Relaxed structures from a DFT study of As on O's site in Zn2SnO4 (P4122)

They can include metastable forms and reference structures, such as a clean host or a free molecule. Learned potentials proposed many of the starting structures, and made any amorphous part.

A periodic cell (AsO63Sn16Zn32, charge +3), relaxed in r2SCAN with forces of up to 0.11 eV/Å left:
112
Lattice="6.133 6.133 -8.6148 6.133 -6.133 -8.6148 -6.133 6.133 -8.6148" pbc="T T T"
Zn 4.809 6.095 -23.799
O 4.521 6.056 -21.773
O 4.606 3.204 -21.629
Zn 6.163 4.756 -21.557
O 7.73 3.215 -21.444
Zn 3.522 7.708 -21.421
O 2.955 4.564 -19.519
Sn 7.591 3.028 -19.384
O 6.27 4.6 -19.421
O 9.045 1.549 -19.276
O 2.937 1.594 -19.307
O 6.181 1.575 -19.318
As 5.063 6.978 -19.321
O 3.33 7.787 -19.27
Zn 4.587 4.357 -18.424
O 4.741 6.385 -17.567
O 1.542 0.067 -17.309
Zn 6.093 1.377 -17.261
O 7.701 2.945 -17.305
O 1.584 2.967 -17.332
O 1.71 6.229 -17.317
O 1.651 9.093 -17.342
O 4.524 0.07 -17.16
O 7.669 0.079 -17.248
O 10.67 0.066 -17.201
Sn 3.028 1.441 -17.225
Sn 9.171 1.442 -17.208
Zn 0.057 7.49 -17.231
O 4.521 2.942 -17.14
Sn 3.092 7.666 -17.11
Zn 1.596 4.589 -16.161
O -0.069 1.581 -15.182
O 3.163 1.62 -15.159
O 5.973 1.591 -15.192
Sn -1.387 3.131 -15.151
O 0.018 7.703 -15.158
Zn 4.695 0.018 -15.081
O 9.322 1.627 -15.117
Sn 4.646 3.116 -15.075
Zn -1.336 6.157 -15.078
O 3.285 7.677 -15.096
Sn -1.366 9.191 -15.089
O 3.212 -1.57 -14.975
O 6.104 -1.515 -14.965
O -0.015 4.61 -15.047
O 3.221 4.638 -14.961
O 6.041 4.616 -15.015
O -0.004 10.696 -15.023
Zn 4.742 6.183 -14.817
Zn 7.517 1.521 -14.156
Zn 1.512 1.553 -14.004
Zn 1.561 7.67 -13.931
O -1.569 3.224 -13.081
O 4.559 -2.904 -12.953
Sn 9.211 -1.502 -13.001
O 4.581 -0.037 -12.964
O 4.572 3.215 -12.993
Sn -3.037 4.724 -12.953
O -1.549 6.089 -12.992
O 7.711 -2.921 -12.853
Sn 3.077 -1.416 -12.914
Zn 6.152 -1.324 -12.892
O 7.836 0.035 -12.852
Zn 0.005 4.764 -12.92
Zn 6.09 4.773 -12.888
O 1.565 -0.035 -12.786
O 7.914 3.023 -12.8
O 1.531 3.175 -12.826
Sn 3.025 4.654 -12.846
O 1.562 6.061 -12.823
O 4.518 6.05 -12.836
Zn 4.617 1.57 -11.831
Zn -1.547 7.679 -11.848
O -3.21 4.57 -10.869
Sn 7.578 -3.068 -10.782
O 2.983 -1.62 -10.843
O 6.234 -1.542 -10.839
Sn 1.29 2.975 -10.75
Sn 7.561 3.142 -10.759
O 2.841 4.461 -10.798
O 0.009 4.562 -10.809
O 6.17 4.574 -10.84
O 6.204 -4.554 -10.727
Zn 1.666 -0.095 -10.693
Zn 7.563 -0.043 -10.742
O 2.94 1.546 -10.676
O 6.321 1.553 -10.72
Zn 1.369 6.088 -10.723
Zn 4.627 -1.557 -9.695
Zn -1.583 4.605 -9.672
Zn 4.514 4.575 -9.707
Zn 6.11 -4.746 -8.657
O 1.598 0.098 -8.663
O 4.543 -3.207 -8.566
O 4.626 0.068 -8.585
Sn 3.148 1.461 -8.613
O 1.596 2.91 -8.649
O 4.63 2.924 -8.55
O -1.505 2.945 -8.436
Zn 0.204 1.475 -8.276
Zn 1.557 -1.558 -7.527
Zn -4.546 4.626 -7.542
Zn 1.564 4.593 -7.537
O 3.258 1.572 -6.544
O 3.216 -1.542 -6.409
O -0.061 1.56 -6.35
Sn -1.391 3.121 -6.372
O 3.228 4.498 -6.435
Zn 1.653 1.541 -5.333
O 1.551 -0.111 -4.262
Zn -1.579 1.586 -3.173
Zn 1.382 0.025 -2.165

A periodic cell (AsO63Sn16Zn32, charge +1), relaxed in r2SCAN with forces of up to 0.35 eV/Å left:
112
Lattice="6.133 6.133 -8.6148 6.133 -6.133 -8.6148 -6.133 6.133 -8.6148" pbc="T T T"
Zn 4.753 6.111 -23.742
O 6.086 4.569 -23.606
O 4.437 5.968 -21.753
O 4.507 3.168 -21.632
O 7.677 3.278 -21.474
Zn 6.016 4.658 -21.492
Zn 4.239 7.657 -20.769
O 2.899 4.566 -19.514
Sn 7.552 2.899 -19.442
O 6.108 4.309 -19.422
O 9.082 1.536 -19.311
O 2.917 1.591 -19.313
O 2.934 7.729 -19.33
Zn 4.494 4.561 -18.308
O 1.56 0.074 -17.292
Sn 3.069 1.434 -17.252
O 1.587 2.943 -17.316
O 7.701 2.904 -17.344
O 1.647 6.21 -17.303
Sn 3.137 7.59 -17.26
O 1.643 9.079 -17.317
O 4.557 0.049 -17.175
O 10.696 0.054 -17.176
Zn 6.125 1.358 -17.226
Sn 9.187 1.412 -17.23
O 4.546 2.929 -17.155
O 4.693 6.261 -17.249
Zn 0.061 7.507 -17.23
Zn 1.58 4.603 -16.169
Zn 7.717 4.433 -16.028
O -0.087 1.582 -15.176
O 3.207 1.602 -15.181
O 9.319 1.606 -15.173
O 3.22 7.737 -15.178
Zn 4.73 0.028 -15.073
O 6.058 1.581 -15.138
Sn -1.436 3.096 -15.128
Sn 4.695 3.091 -15.092
Zn -1.343 6.144 -15.07
Zn 4.793 6.159 -15.08
O -0.03 7.71 -15.149
Sn -1.414 9.202 -15.079
O 6.03 -1.539 -15
O -0.035 4.57 -15.047
O 3.259 4.634 -15.046
O 6.075 4.576 -15.017
O 3.136 -1.502 -14.931
Zn 1.549 1.75 -14.145
Zn 7.668 1.562 -14.013
Zn 1.57 7.716 -14.036
O -1.602 3.225 -13.07
O 4.465 -2.842 -12.954
Sn 9.09 -1.503 -13.004
O 4.485 0.007 -12.958
O 1.668 3.333 -12.959
O 4.58 3.263 -13.03
Sn 3.109 4.799 -12.966
O -1.531 6.059 -12.986
O 4.615 6.132 -12.988
Sn 2.973 -1.315 -12.863
Zn 6.051 -1.34 -12.887
O 7.649 -0.062 -12.891
O 1.354 0.172 -12.851
Sn -3.049 4.715 -12.927
Zn 0.043 4.753 -12.935
Zn 6.146 4.763 -12.919
O 1.588 6.14 -12.873
O 7.637 -2.953 -12.836
O 7.736 3.206 -12.841
Zn 4.671 1.636 -11.853
Zn -1.576 7.664 -11.856
As 0.287 1.015 -11.434
O -3.169 4.568 -10.857
O 2.98 4.606 -10.878
Sn 7.549 -3.052 -10.761
O 2.842 -1.583 -10.805
O 6.177 -1.546 -10.822
Zn 7.533 0.007 -10.781
Sn 1.613 3.067 -10.829
Sn 7.592 3.102 -10.763
O 0.11 4.49 -10.841
O 6.214 4.587 -10.826
O 6.188 -4.555 -10.711
O 6.256 1.581 -10.706
Zn 1.379 6.055 -10.749
O 0.039 7.572 -10.724
O 3.169 1.676 -10.619
Zn 1.317 -0.5 -10.091
Zn 4.584 -1.552 -9.685
Zn -1.504 4.576 -9.712
Zn 4.607 4.572 -9.691
O 1.566 2.869 -8.715
O 1.557 6.169 -8.664
Zn 6.123 -4.752 -8.639
O 4.528 -3.206 -8.567
O 4.622 0.05 -8.553
Sn 3.155 1.452 -8.607
O -1.508 2.938 -8.511
O 4.619 2.952 -8.515
Zn 0.111 1.46 -8.378
O 1.644 0.075 -8.324
Zn 1.502 4.543 -7.55
Zn -4.592 4.593 -7.552
O 3.247 1.579 -6.536
O 3.232 -1.56 -6.382
O -0.091 1.633 -6.4
Sn -1.497 3.123 -6.4
O 3.148 4.477 -6.44
Zn 1.595 1.548 -5.381
O 1.583 -0.059 -4.257
Zn -1.535 1.606 -3.245
Zn 1.391 0.022 -2.164

A periodic cell (AsO63Sn16Zn32, charge +1), relaxed in r2SCAN with forces of up to 0.18 eV/Å left:
112
Lattice="6.133 6.133 -8.6148 6.133 -6.133 -8.6148 -6.133 6.133 -8.6148" pbc="T T T"
Zn 4.782 6.141 -23.697
O 6.124 4.595 -23.596
O 4.59 3.242 -21.582
O 4.541 6.077 -21.621
O 7.724 3.224 -21.456
Zn 6.146 4.823 -21.493
Zn 4.213 7.705 -20.658
O 2.921 4.553 -19.483
Sn 7.591 3.101 -19.381
O 6.265 4.672 -19.383
O 2.922 1.581 -19.3
O 6.191 1.643 -19.332
O 9.078 1.603 -19.309
O 2.704 7.636 -19.341
Zn 4.556 4.514 -18.344
O 1.562 0.069 -17.292
O 7.719 0.099 -17.286
O 1.569 2.936 -17.316
O 7.722 2.918 -17.322
O 1.48 6.159 -17.286
Sn 2.988 7.491 -17.28
O 1.597 9.065 -17.329
O 4.56 0.077 -17.185
O 10.718 0.082 -17.156
Zn 0.01 1.401 -17.222
Sn 3.052 1.448 -17.225
Zn 6.139 1.382 -17.242
Sn 9.221 1.454 -17.231
Zn -0.004 7.541 -17.214
O 4.553 2.913 -17.148
O 4.359 5.996 -17.03
Zn 7.761 4.413 -16.056
Zn 1.543 4.564 -16.141
O 3.201 1.579 -15.154
O 9.339 1.606 -15.156
O 3.225 7.771 -15.241
Zn 4.768 0.012 -15.1
O -0.039 1.581 -15.105
O 6.071 1.585 -15.144
Sn -1.413 3.079 -15.074
Sn 4.692 3.078 -15.086
O 6.053 4.611 -15.062
O -0.022 7.711 -15.096
O 9.391 -1.559 -14.978
O -0.044 4.575 -14.98
Zn -1.345 6.148 -15.048
Zn 4.545 6.13 -14.953
Sn -1.378 9.222 -15.03
O 3.16 4.522 -14.944
Zn 1.57 1.595 -13.955
Zn 7.675 1.563 -14.014
Zn 1.585 7.711 -13.987
Sn 3.089 -1.468 -12.992
Zn 6.124 -1.415 -12.966
O 4.567 -0.077 -13.019
O -1.615 3.232 -13.025
O 4.565 3.202 -13.013
O 7.702 -2.926 -12.851
Sn 9.19 -1.445 -12.929
O 7.676 -0.078 -12.917
O 7.693 3.219 -12.854
Sn 3.061 4.662 -12.88
Zn 0.013 4.776 -12.895
Zn 6.128 4.777 -12.944
O -1.569 6.085 -12.95
O 1.606 6.092 -12.88
O 4.54 6.067 -12.948
O 1.609 -0.039 -12.813
O 1.576 3.211 -12.75
Zn 4.526 1.539 -11.88
Zn -1.558 7.708 -11.842
O 3.009 -1.612 -10.896
O 6.17 -1.58 -10.857
O -3.237 4.549 -10.862
Sn 7.565 -3.06 -10.77
Zn 7.374 0.011 -10.814
Sn 7.487 3.081 -10.781
O 2.984 4.596 -10.818
O 6.171 4.606 -10.833
O 0.101 4.743 -10.82
Zn 1.418 6.242 -10.803
O 6.188 -4.552 -10.718
Zn 1.667 -0.072 -10.705
O 6.094 1.596 -10.717
O 2.905 1.557 -10.64
Sn 1.487 3.203 -10.632
As -0.482 1.733 -10.195
Zn -1.568 4.715 -9.809
Zn 4.604 -1.531 -9.656
Zn 4.606 4.586 -9.641
O -1.517 2.826 -8.847
O 1.823 -0.112 -8.607
Sn 3.127 1.48 -8.555
O 1.804 3.041 -8.598
O 4.569 -3.186 -8.521
O 4.607 0.082 -8.532
O 4.647 2.946 -8.486
Zn 0.104 0.589 -8.229
Zn -4.577 4.582 -7.561
Zn 1.636 4.651 -7.513
Sn -1.374 3.051 -6.558
O -0.065 1.498 -6.504
O 3.255 1.593 -6.491
O -2.884 4.528 -6.464
O -0.049 4.559 -6.486
O 3.238 -1.562 -6.36
Zn 1.594 1.57 -5.37
O -1.558 3.182 -4.481
Sn 3.055 -1.41 -4.307
O 1.552 -0.047 -4.264
Zn -1.545 1.588 -3.244
Zn 1.369 0.02 -2.158

A periodic cell (AsO63Sn16Zn32, charge +4, atomic moments summing to 0.7 μB), relaxed in r2SCAN with forces of up to 0.26 eV/Å left:
112
Lattice="6.133 6.133 -8.6148 6.133 -6.133 -8.6148 -6.133 6.133 -8.6148" pbc="T T T"
O 6.072 4.572 -23.573
O 4.551 3.199 -21.602
O 4.644 6.157 -21.572
Zn 6.14 4.471 -21.525
O 7.735 3.203 -21.437
Zn 3.377 7.685 -21.013
O 2.942 4.592 -19.486
O 6.254 4.637 -19.471
Sn 7.575 3.056 -19.352
O 2.901 1.604 -19.332
O 6.204 1.572 -19.347
O 9.063 1.585 -19.305
O 2.848 7.729 -19.198
Zn 4.597 4.639 -18.321
O 1.511 0.105 -17.271
O 7.694 0.056 -17.29
Zn 6.098 1.356 -17.294
Sn 9.181 1.43 -17.251
Sn 3.041 1.457 -17.276
O 1.523 2.93 -17.325
O 7.742 2.957 -17.305
O 4.53 0.067 -17.239
O 10.716 0.082 -17.214
O 4.542 2.971 -17.215
O 1.624 6.186 -17.197
O 4.656 6.254 -17.185
Sn 3.109 7.587 -17.164
O 1.608 9.09 -17.226
Zn 0.059 7.479 -17.135
Zn 1.57 4.544 -16.109
Zn 10.834 -0.1 -15.243
Zn 4.736 -0.004 -15.182
O 3.303 1.59 -15.248
O 6.046 1.577 -15.23
O 9.351 1.563 -15.177
Sn 4.731 3.127 -15.166
Sn -1.487 3.114 -15.113
O -0.035 7.688 -15.075
O 3.254 7.732 -15.108
Sn -1.409 9.173 -15.078
O 9.371 -1.558 -14.971
O 3.207 -1.549 -14.962
O -0.059 4.521 -14.967
O 3.227 4.57 -14.977
O 6.104 4.582 -14.961
Zn -1.36 6.136 -15.029
Zn 4.747 6.158 -15.029
O 6.082 -1.493 -14.95
O -0.137 1.494 -14.694
Zn 7.587 1.598 -14.161
Zn 1.601 7.644 -13.99
Zn 2.695 1.579 -13.461
O 4.441 3.066 -13.053
O 4.589 -2.894 -12.977
O 4.394 0.067 -12.98
O -1.683 3.117 -13.039
O -1.57 6.043 -12.954
O 7.687 -2.884 -12.854
Sn 3.091 -1.495 -12.914
Sn 9.187 -1.493 -12.926
Zn 6.136 -1.285 -12.914
O 1.453 0.065 -12.868
O 7.879 0.077 -12.863
As -0.052 1.275 -12.936
Sn 3.066 4.677 -12.892
Zn 0.005 4.787 -12.91
Zn 6.129 4.793 -12.91
O 1.575 6.046 -12.851
O 4.555 6.04 -12.947
O 1.625 3.117 -12.808
O 7.802 3.082 -12.772
Zn 4.561 7.682 -11.873
Zn -1.568 7.648 -11.819
Zn 4.682 1.579 -11.685
O 2.949 -1.571 -10.856
O 6.201 -1.498 -10.874
O 0.028 4.554 -10.862
O 6.155 4.577 -10.86
O 6.194 -4.538 -10.788
Sn 7.556 -3.035 -10.789
O 2.903 4.509 -10.824
O -3.24 4.572 -10.834
Zn 1.384 6.114 -10.771
Sn 1.399 3.057 -10.675
Sn 7.526 3.12 -10.654
Zn 1.55 -0.08 -10.608
Zn 7.544 -0.005 -10.64
O 2.94 1.509 -10.645
O 6.225 1.562 -10.602
Zn 4.624 -1.533 -9.678
Zn -1.578 4.564 -9.708
Zn 4.553 4.561 -9.705
Zn 6.105 -4.742 -8.776
O 1.578 0.091 -8.62
Sn 3.12 1.443 -8.559
O 1.606 2.923 -8.589
O 4.623 -3.246 -8.528
O 4.592 0.043 -8.512
O -1.508 2.937 -8.504
O 4.579 2.94 -8.514
Zn 0.073 1.423 -8.441
Zn 1.558 -1.55 -7.512
Zn -4.573 4.63 -7.514
Zn 1.556 4.611 -7.503
O 3.236 1.578 -6.497
O 3.186 -1.561 -6.364
O -0.049 1.584 -6.426
Sn -1.4 3.096 -6.427
Zn 1.587 1.562 -5.343
Sn 3.041 -1.424 -4.287
O 1.556 -0.068 -4.245
Zn 1.385 0.026 -2.167

A periodic cell (AsO159Sn40Zn80, charge -1), relaxed in r2SCAN:
280
Lattice="6.133 12.266 -8.6148 6.133 12.266 8.6148 12.266 -6.133 -8.6148" pbc="T T T"
Zn 17.017 6.115 -15.128
O 18.314 7.721 -15.145
O 16.725 6.031 -13.125
O 16.743 9.385 -13.09
O 16.799 3.188 -13.018
Sn 15.276 4.644 -12.974
O 13.806 6.064 -12.902
O 13.815 9.34 -12.851
O 20.009 9.398 -12.885
Zn 18.404 10.887 -12.913
Zn 16.417 7.701 -12.142
O 15.179 4.55 -10.89
O 15.162 10.678 -10.878
Zn 13.643 0.003 -10.77
Sn 13.699 3.067 -10.767
O 12.311 4.56 -10.834
Zn 13.585 6.138 -10.777
Sn 13.624 9.211 -10.768
O 12.286 10.726 -10.831
O 18.479 10.816 -10.837
Zn 19.795 12.307 -10.785
O 12.328 1.567 -10.714
O 15.194 1.578 -10.689
As 18.172 7.499 -10.721
O 12.247 7.707 -10.721
O 15.015 7.679 -10.714
Sn 19.868 9.245 -10.733
O 18.445 13.857 -10.711
O 21.323 13.852 -10.684
Zn 10.699 4.579 -9.7
Zn 16.838 4.586 -9.706
Zn 10.683 10.712 -9.685
Zn 16.856 10.693 -9.736
O 13.837 0.061 -8.673
O 13.848 2.932 -8.699
O 13.808 6.197 -8.668
O 7.703 9.056 -8.698
O 13.791 9.052 -8.701
O 7.691 12.326 -8.668
O 13.831 12.32 -8.672
O 19.97 12.338 -8.656
O 19.971 15.189 -8.699
Zn 12.262 -4.75 -8.614
O 10.714 0.064 -8.569
Zn 12.276 1.38 -8.615
Sn 15.339 1.434 -8.62
O 10.69 6.186 -8.563
Zn 12.26 7.505 -8.619
Sn 9.195 7.562 -8.619
Sn 15.333 7.567 -8.639
O 10.692 12.327 -8.561
O 16.832 12.321 -8.568
Zn 12.265 13.637 -8.616
Zn 18.398 13.629 -8.622
Sn 15.337 13.689 -8.62
Sn 21.469 13.699 -8.613
O 10.698 2.934 -8.537
O 10.679 9.056 -8.544
O 16.665 9.158 -8.484
O 16.816 15.194 -8.536
O 16.709 6.083 -8.432
Zn 18.486 7.347 -8.428
Zn 13.829 10.693 -7.551
Zn 19.938 16.834 -7.558
Zn 13.832 -1.552 -7.533
Zn 7.691 4.571 -7.541
Zn 13.829 4.589 -7.544
Zn 7.685 10.705 -7.535
Zn 19.976 10.729 -7.512
O 9.309 -4.523 -6.568
O 9.349 1.587 -6.552
O 9.345 7.701 -6.553
Sn 10.814 -3.03 -6.514
Zn 10.897 0.015 -6.459
O 12.213 1.579 -6.522
O 15.474 1.571 -6.549
Sn 10.839 3.076 -6.468
Zn 10.885 6.131 -6.464
O 6.079 7.686 -6.519
O 12.206 7.688 -6.511
O 15.452 7.717 -6.536
O 18.322 7.699 -6.481
Sn 4.711 9.19 -6.459
Sn 10.847 9.192 -6.48
Sn 16.937 9.215 -6.466
Zn 10.888 12.265 -6.464
Zn 17.017 12.259 -6.468
O 12.208 13.83 -6.521
O 15.469 13.842 -6.548
O 18.336 13.825 -6.518
O 21.613 13.826 -6.545
O 9.332 13.853 -6.544
Sn 10.833 15.332 -6.467
Sn 16.963 15.325 -6.469
Zn 17.006 18.388 -6.47
O 9.315 -1.535 -6.418
O 12.204 -1.549 -6.421
O 6.096 4.575 -6.385
O 9.339 4.554 -6.38
O 12.209 4.573 -6.407
Zn 16.947 6.126 -6.414
O 6.072 10.692 -6.41
O 9.358 10.666 -6.416
O 12.212 10.698 -6.416
O 15.452 10.718 -6.356
O 18.337 10.697 -6.398
O 12.213 16.828 -6.416
O 15.465 16.812 -6.387
O 18.328 16.83 -6.417
O 21.569 16.761 -6.424
O 15.439 4.519 -6.343
Zn 7.709 1.566 -5.392
Zn 13.83 1.566 -5.394
Zn 7.7 7.674 -5.397
Zn 13.824 7.687 -5.387
Zn 7.66 13.847 -5.357
Zn 13.826 13.816 -5.394
Zn 19.961 13.804 -5.4
Zn 19.925 19.96 -5.408
O 10.688 -0.051 -4.375
O 4.57 3.207 -4.364
O 10.691 3.207 -4.396
O 16.819 3.199 -4.382
O 10.699 6.07 -4.362
O 10.7 9.328 -4.407
O 16.815 9.343 -4.391
O 7.731 12.16 -4.357
O 10.704 12.191 -4.375
O 16.838 12.21 -4.354
O 10.708 15.48 -4.403
O 16.816 15.473 -4.4
O 10.713 18.345 -4.369
O 16.812 18.337 -4.376
Zn 6.117 -1.368 -4.314
Sn 9.165 -1.405 -4.338
O 7.673 -0.042 -4.257
O 13.845 -0.034 -4.271
Sn 9.202 4.695 -4.309
Sn 15.324 4.685 -4.288
Zn 6.137 4.765 -4.29
Zn 12.265 4.758 -4.309
O 4.574 6.073 -4.347
O 16.82 6.067 -4.343
Sn 9.204 10.801 -4.349
Sn 15.331 10.845 -4.3
Zn 12.268 10.891 -4.316
Zn 18.401 10.886 -4.313
Zn 6.103 10.975 -4.259
O 19.97 12.2 -4.252
Sn 9.207 16.982 -4.326
Zn 12.262 17.011 -4.309
Sn 15.319 16.959 -4.321
Zn 18.375 17.022 -4.314
O 13.824 18.335 -4.258
O 7.719 3.201 -4.223
O 13.832 3.204 -4.211
O 7.708 6.068 -4.249
O 13.832 6.072 -4.246
O 7.738 9.299 -4.24
O 13.84 9.343 -4.225
O 19.987 9.333 -4.221
O 13.829 12.214 -4.245
O 19.933 15.442 -4.232
O 13.845 15.463 -4.23
Zn 4.574 1.553 -3.221
Zn 10.714 1.557 -3.24
Zn 4.584 7.699 -3.233
Zn 10.711 7.693 -3.245
Zn 16.84 7.7 -3.237
Zn 10.737 13.822 -3.248
Zn 16.852 13.832 -3.239
Zn 16.793 19.949 -3.244
Zn 10.702 19.952 -3.234
O 9.068 10.664 -2.253
Sn 7.568 3.049 -2.159
O 6.195 4.546 -2.2
O 9.061 4.544 -2.237
O 2.925 4.553 -2.228
O 12.318 4.578 -2.205
O 15.186 4.555 -2.223
Zn 13.635 6.138 -2.158
Sn 7.561 9.141 -2.186
Sn 13.688 9.202 -2.162
Sn 19.83 9.198 -2.153
O 6.164 10.573 -2.236
O 12.319 10.702 -2.209
O 15.186 10.691 -2.235
O 18.459 10.7 -2.213
Zn 13.64 12.267 -2.152
Sn 13.711 15.331 -2.157
O 9.088 16.843 -2.247
O 12.332 16.826 -2.207
O 15.195 16.824 -2.249
Zn 13.634 18.394 -2.157
Sn 13.681 21.46 -2.15
Zn 7.513 -0.007 -2.15
O 2.922 1.574 -2.065
O 6.192 1.556 -2.097
O 9.063 1.569 -2.077
Sn 13.686 3.075 -2.143
Zn 7.523 6.1 -2.14
O 6.197 7.633 -2.102
O 9.075 7.691 -2.072
O 12.317 7.702 -2.105
O 15.186 7.715 -2.078
O 18.454 7.699 -2.101
Zn 7.714 12.183 -2.103
O 12.351 13.832 -2.104
O 15.212 13.85 -2.074
O 12.313 19.959 -2.099
O 15.165 19.968 -2.073
O 9.19 13.856 -2.032
Zn 4.576 4.573 -1.077
Zn 10.702 4.573 -1.081
Zn 16.835 4.567 -1.074
Zn 10.713 10.722 -1.063
Zn 16.837 10.723 -1.094
Zn 10.718 16.827 -1.066
O 1.573 2.932 -0.084
O 7.713 2.915 -0.089
O 13.818 6.196 -0.062
O 7.708 9.034 -0.097
O 13.826 9.063 -0.095
O 13.846 12.332 -0.063
O 13.867 15.198 -0.086
O 13.83 18.452 -0.057
Sn 3.06 1.435 0.008
O 4.57 6.189 0.047
O 7.704 6.18 -0.049
O 16.82 6.196 0.042
Zn 6.134 7.505 -0.003
Zn 12.251 7.516 -0.01
Sn 9.198 7.56 0
Sn 15.316 7.569 -0.012
O 16.806 9.067 0.047
Sn 9.259 13.723 0.02
Zn 12.293 13.659 0.011
Sn 15.349 13.701 -0.008
O 7.863 15.256 -0.015
Zn 12.265 19.766 0.001
O 4.556 2.924 0.077
O 10.696 6.189 0.05
O 4.558 9.052 0.084
O 10.678 9.064 0.086
O 7.843 12.264 0.073
O 10.754 12.326 0.077
O 10.771 15.203 0.117
O 10.702 18.453 0.054
O 10.695 21.318 0.08
Zn 7.687 4.56 1.066
Zn 7.702 10.635 1.123
Zn 13.807 10.713 1.061
Zn 4.764 6.131 2.143
O 6.075 7.702 2.099
O 9.331 7.707 2.07
O 12.187 7.691 2.086
O 9.381 13.849 2.105
O 12.228 13.832 2.119
O 3.228 4.574 2.212
Sn 4.692 9.196 2.155
Sn 10.827 9.196 2.159
O 6.064 10.695 2.225
O 12.204 10.692 2.21
Zn 10.896 12.271 2.162
Sn 10.862 15.338 2.183
Zn 10.889 18.393 2.159
O 9.345 10.67 2.261
O 9.366 16.83 2.262
Zn 7.687 7.684 3.229
Zn 7.714 13.821 3.227
O 10.681 9.332 4.229
Sn 9.195 10.827 4.318
Zn 6.128 10.889 4.307
O 10.688 12.206 4.262
Sn 9.21 16.965 4.321
O 7.705 9.332 4.396
O 7.696 12.204 4.363
O 6.182 10.701 6.408
O 9.043 10.683 6.384
Zn 7.505 12.265 6.464
